{"compound": "trigonal Bi₂K₂RbCs₃", "space_group": "P3m1, trigonal", "method": "HSE06", "remark": "doubtful: the average over energy may be far from the value at the Fermi level itself, and can even change the other way", "N(E) within ~0.4 eV of E_F [states/eV per atom]": 0.291}